{"compound": "CoMnNi2Pd2", "space_group": "P2/m", "method": "DFT (PBEsol)", "shortest distance from Ni to its first shell of neighbours [Å]": 2.499, "longest distance from Ni to its first shell of neighbours [Å]": 2.902}
{"compound": "NiPS3", "space_group": "C2/m", "method": "r2SCAN+rVV10", "shortest distance from Ni to its first shell of neighbours [Å]": 2.443, "longest distance from Ni to its first shell of neighbours [Å]": 2.448}
{"compound": "Ni3Cu7", "space_group": "C2/m", "method": "r2SCAN meta-GGA", "shortest distance from Ni to its first shell of neighbours [Å]": 2.475, "longest distance from Ni to its first shell of neighbours [Å]": 2.524}
{"compound": "Ni6SnSr2", "space_group": "C2/m", "method": "r2SCAN meta-GGA", "shortest distance from Ni to its first shell of neighbours [Å]": 2.350, "longest distance from Ni to its first shell of neighbours [Å]": 3.022}
{"compound": "AgAl5BaNi", "space_group": "C2/m", "method": "r2SCAN meta-GGA", "shortest distance from Ni to its first shell of neighbours [Å]": 2.306, "longest distance from Ni to its first shell of neighbours [Å]": 2.518}
{"compound": "Ge5Ni2Pt3Ti5", "space_group": "C2", "method": "HSE06 hybrid DFT", "shortest distance from Ni to its first shell of neighbours [Å]": 2.450, "longest distance from Ni to its first shell of neighbours [Å]": 2.473}
{"compound": "Co2Hf4NiPt", "space_group": "Pm", "method": "r2SCAN meta-GGA", "shortest distance from Ni to its first shell of neighbours [Å]": 2.651, "longest distance from Ni to its first shell of neighbours [Å]": 2.719}
{"compound": "NbW3Ni4Ge4", "space_group": "Pm", "method": "r2SCAN meta-GGA", "shortest distance from Ni to its first shell of neighbours [Å]": 2.303, "longest distance from Ni to its first shell of neighbours [Å]": 2.369}
{"compound": "Zr2NiGeSi", "space_group": "C2/m", "method": "r2SCAN meta-GGA", "shortest distance from Ni to its first shell of neighbours [Å]": 2.269, "longest distance from Ni to its first shell of neighbours [Å]": 2.431}
{"compound": "Ge2Ni2Np", "space_group": "P4/mmm", "system": "+1.5% [001] uniaxial strain, lateral dimensions fixed", "method": "DFT (PBEsol)", "remark": "doubtful", "shortest distance from Ni to its first shell of neighbours [Å]": 2.338, "longest distance from Ni to its first shell of neighbours [Å]": 2.349}
{"compound": "AgNiI4", "space_group": "C2", "method": "DFT (PBEsol)", "shortest distance from Ni to its first shell of neighbours [Å]": 2.463, "longest distance from Ni to its first shell of neighbours [Å]": 2.471}
{"compound": "Ba4Ni", "space_group": "Fdd2", "method": "r2SCAN meta-GGA", "remark": "doubtful", "shortest distance from Ni to its first shell of neighbours [Å]": 3.006}